Task: estimate the HSE06 result for Pb substituting for Si (Pb_Si) in α-quartz O2Si (P3221) (charge -1, spin 1/2, about C1 symmetry, nucleus: O with 1 Si at 1.59 Å and 1 Pb at 2.18 Å, 2.18 Å from the atom with the most spin).
Answer: net p spin on the atom (in its PAW sphere) 0.214 electrons

Task: estimate the HSE06 result for Be on Al's site next to Sc on Al's site in wurtzite AlN (P63mc) (charge 0, spin 1/2, about C1 symmetry, nucleus: Be with 3 N at 1.68 to 1.74 Å, part of the defect, 2.6 Å from the atom with the most spin).
Answer: principal ⁹Be hyperfine value (smallest in size) -0.08 MHz, principal ⁹Be hyperfine value (middle in size) 1.59 MHz and principal ⁹Be hyperfine value (largest in size) 1.59 MHz

Q: What does DD-PBE0 on HSE06 geometries give for Rh substituting for Ti (Rh_Ti) in rutile O2Ti (charge +1, spin 1, about Cs symmetry, nucleus: Ti with 6 O at 1.82 to 2.16 Å, 3.66 Å from the atom with the most spin, mean of 2 alike) (remark: hardly checked against measurements for such a metal)?
A: The isotropic ⁴⁷Ti hyperfine coupling a is 0.40 MHz and the axial ⁴⁷Ti hyperfine coupling b (A∥ = a + 2b) is -0.35 MHz.

Task: estimate the r2SCAN+rVV10 result for B3-type GaN with cation-site occupancies of 4.17% Be and 4.17% Hf (relaxed lattice parameters and positions (zero stress), one Ga44Be2Hf2N48 SQS, no configurational averaging).
Answer: volume per cation site 22.62 Å³